Simulation summary

We ran DFT (LDA) on Zn₆P₃IBr₂ [P31m] and found that its E_mix (ref. Zn₂PI and Zn₂PBr, both P3m1) is -1.545 meV/atom.